Calculated properties

| Formula | Space group | Case | Theory | Remark | Dopant acceptor ionisation energy from the valence-band edge [eV] | Ionisation energy of the defect's deepest level with respect to the closer band edge [eV] |
|---|---|---|---|---|---|---|
| Sr3B2N4 | #221 | sodium-on-strontium substitution | r2SCAN, against HSE06's band edges | - | 0.36 | 0.36 |
| SrIrTlH6 (strontium iridium thallium hydride) | #216 | sodium-on-strontium substitution | r2SCAN, against HSE06's band edges | - | 1.11 | 1.11 |
| AlP (aluminum phosphide) | #61 | magnesium-on-aluminum substitution | r2SCAN, against HSE06's band edges | - | 0.33 | 0.33 |
| BiNbO4 (bismuth niobium oxide) | #13 | zirconium-on-niobium substitution | a hydrogen-like model (on r2SCAN's band mass) | a hydrogen-like estimate | 0.00 | 0.00 |
| La6Zn2O6Te2Se3 | #119 | arsenic-on-selenium substitution | a hydrogen-like model (on r2SCAN's band mass) | a hydrogen-like estimate | 0.03 | 0.03 |
| Li2NdCuOSeS | #59 | nitrogen-on-oxygen substitution | a hydrogen-like model (on r2SCAN+rVV10's band mass) | a hydrogen-like estimate; 4f levels left out | 0.05 | 0.05 |
| LiZn3InS5 | I-4 | P on S's site | r2SCAN+rVV10, against HSE06's band edges | - | 1.11 | 1.11 |
| LiCuMg2Te2I2 | #113 | sodium-on-magnesium substitution | r2SCAN, against HSE06's band edges | - | 0.83 | 0.83 |
| Y2AgAuO4 (yttrium silver gold oxide) | #187 | nitrogen-on-oxygen substitution | r2SCAN, against HSE06's band edges | - | 1.46 | 1.46 |
| Hf2SnO5 | P21/c | Sc on Hf's site | a hydrogen-like model (on r2SCAN+rVV10's band mass) | a hydrogen-like estimate | 0.06 | 0.06 |
| CsSrDySe3 (cesium strontium dysprosium selenide) | #14 | arsenic-on-selenium substitution | r2SCAN, against HSE06's band edges | 4f levels left out | 1.15 | 1.15 |
| LaTeI | #62 | antimony-on-tellurium substitution | r2SCAN+rVV10, against HSE06's band edges | - | 1.14 | 1.14 |
| MgSe (magnesium selenide) | #194 | lithium-on-magnesium substitution | r2SCAN+rVV10, against HSE06's band edges | - | 0.38 | 0.38 |
| Ca4CdO5 (calcium cadmium oxide) | #87 | sodium-on-calcium substitution | r2SCAN, against HSE06's band edges | - | 0.68 | 0.68 |
| Li2Ag4Be3Ge3S12 | #7 | gallium-on-germanium substitution | r2SCAN, against HSE06's band edges | - | 0.47 | 0.47 |
| SbBr3 | R-3 | Sn on Sb's site | r2SCAN+rVV10, against HSE06's band edges | - | 1.47 | 1.47 |